{"formula": "NbCuNi6", "sg": "Cmmm", "case": "biaxial ε∥ = -1%, (001) plane", "xc": "PBEsol", "V/N [Å3/atom]": 11.2}
{"formula": "Hf2SSe2Te", "sg": "P3m1", "case": "-0.75% uniaxial strain along [11-20]", "xc": "BEEF-vdW", "DOS near EF (about ±0.2 eV) [states/eV per atom]": 0.224, "strain energy [meV per atom]": 0.438, "σ (uniaxial, tension positive) [GPa]": -0.617}
{"formula": "CuPN2", "sg": "I-42d", "xc": "BLYP", "V/N [Å3/atom]": 10.3}
{"formula": "C2FNO", "sg": "P-1", "xc": "r²SCAN+D3(BJ)-ATM", "remark": "doubtful", "electron effective mass m* [m_e]": 4.21}